Formula  Symmetry  Case  Method  Remark  Result
rhombohedral LaAlO3  R-3c  Co on Al's site, net spin 1 μB at charge +1 and 0 μB at charge 0  HSE06 hybrid DFT  such barriers missed their lab check, and real ones can be far lower  classical capture barrier from the configuration-coordinate curves (hole capture at charge 0) 0.01 eV; Marcus capture barrier (hole capture at charge 0) 0.01 eV
MgO  -  Ag dopant on a Mg site (AgMg), N↑ − N↓ equivalent to 1 μB at q = 0 and 0 μB at q = -1  r2SCAN meta-GGA  from an extrapolated curve; such barriers missed their lab check, and real ones can be far lower  classical capture barrier from the configuration-coordinate curves (hole capture at charge -1) 0.30 eV